Computed values

When CrSi2 (space group I4/mmm) is calculated with HSE06 with spin-orbit coupling, the HSE06 energy separation between the Fermi level and the nearest Weyl or Dirac point is 0.00 eV, the Weyl node separation (nodes closest to E_F, HSE06) is 0.00 Å⁻¹, the min. E_g on a sphere around the nearest Weyl/Dirac node (HSE06) is 0.063 eV and the common logarithm of the number of conduction electrons per cubic centimetre at 300 K at the HSE06 level is 19.0.